MgZnAl (#74)
functional: DFT-r2SCAN
absorption of a small sphere in water (400 to 700 nm): 6.2 μm²/μm³
absorption of a small sphere in water (700 to 1350 nm): 1.6 μm²/μm³